PBEsol predicts that discandium carbide (Sc2C) (P-3m1) (at a pressure of 16 GPa) (remark: doubtful: two programs disagree under PBEsol) has an extinction coefficient at 589 nm of 1.955.
HSE06 gives CdPb3Se4 (Amm2) (at a pressure of 2 GPa) (remark: doubtful) an extinction coefficient at 589 nm of 1.106.
r2SCAN predicts that Zn5Au (F-43m) (remark: doubtful) has an extinction coefficient at 589 nm of 6.081.
PBEsol gives PtFeSc4 (P4/mmm) (remark: doubtful) an extinction coefficient at 589 nm of 2.701.
PBEsol gives Pb2Mg2S2TeSe (Pm) (remark: doubtful: two programs disagree under PBEsol) an extinction coefficient at 589 nm of 0.881.
r2SCAN gives tetragonal dichromium boride (remark: doubtful: two programs disagree under PBEsol) an extinction coefficient at 589 nm of 3.888.
r2SCAN+rVV10 predicts that AlGa4P2As3 (Imm2) (remark: doubtful) has an extinction coefficient at 589 nm of 0.105.
r2SCAN gives W5Mo7 (P2/m) (+2% biaxial strain in the (001) plane) (remark: doubtful: two programs disagree under PBEsol) an extinction coefficient at 589 nm of 3.579 and an extinction coefficient at 193 nm of 3.350.
evGW0@r2SCAN predicts that Ag4C4N4Te3S (Pm) ((001) biaxial strain, ε∥ = +4.5%, ε⊥ = 0) (remark: doubtful) has an extinction coefficient at 589 nm of 0.000.
PBEsol predicts that Al2Mo3 (P4/mbm) (at a pressure of 10 GPa) (remark: doubtful: two programs disagree under PBEsol) has an extinction coefficient at 589 nm of 2.454.
r2SCAN predicts that Ta3WCN2 (Imm2) (remark: doubtful: two programs disagree under PBEsol) has an extinction coefficient at 589 nm of 3.375 and an extinction coefficient at 193 nm of 2.042.
DD-r2SCANH gives VSn2Ga3Ca3O14 (P321) (constrained to the Ca3Al3Sn2VO14 lattice) (remark: doubtful) an extinction coefficient at 589 nm of 0.000.